Computed values

## Be2P4SiSn (space group #82)
PBEsol results
θ_D from elastic constants: 527.1 K

## Ga3InP2Sb2 (space group #115)
r2SCAN results
frequency of the lowest Γ-point optical mode (negative values denote imaginary frequencies): 52.97 1/cm